First-principles data

When a 2D sheet of rhombohedral ordered InSe₀.₅S₀.₅ (No. 160) (1-layer-thick film) is calculated with PBE0@PBE (remark: doubtful), the ionization potential (IP) is 7.16 eV.
When the (110) surface of ZrSnS4 (Imma) (5.1 Å film) is calculated with r²SCAN, the ionization potential (IP) is 6.20 eV.
When the tetragonal HfO₂ (100) surface (thickness t = 9.0 Å) is calculated with DFT-LDA, the ionization potential (IP) is 5.33 eV.
When a sheet of SbAsI6 (R3) (2 layers) is calculated with revPBE+D3(BJ) (remark: doubtful), the ionization potential (IP) is 5.86 eV.